Within r2SCAN+D3(BJ), an ultrathin sheet of NpOI in P4/nmm (3-layer slab) is found to have a cleavage energy of 0.34 J/m².
A sheet of AlPS4 in C2/m (2 layers) was studied in PET-OMat-S+D3(BJ) (machine-learned potential), where its cleavage energy equals 0.32 J/m².
Within r2SCAN+D3(BJ), a sheet of Ni2SnTe2 in P63/mmc (2 layers) is found to have a cleavage energy of 0.66 J/m².
A sheet of TaW2S3Se3 in Cm (3 layers) was studied in rVV10, where its cleavage energy equals 0.52 J/m².